Computed values

Calculations on a Ga atom (bonded to 4 O at 1.79 to 1.92 Å) in InGaZnO₄ in a low-density amorphous state at 5.53 g/cm³ (no defects, quench #8) with LAK on r2SCAN geometries (remark: such values missed their lab check; a learned potential made the glass) yield a ⁷¹Ga NMR quadrupolar coupling parameter C_Q of 26.4 MHz.